the gas-phase dissociative ionization e⁻ + BH2(OtBu) → BH2⁺ + OtBu + 2 e⁻ was studied in ωB97M-V//ωB97X-D3(BJ) (remark: not checked against measurements), where its reaction threshold energy from thermochemistry at 0 K equals 14.22 eV.